DFT results

When BaRhIrSi2 (space group I-4m2) is calculated with r2SCAN, the hyperbolic window width is 0.00 eV and the mean imaginary part of the interband dielectric function from 800 to 2500 nm is 20.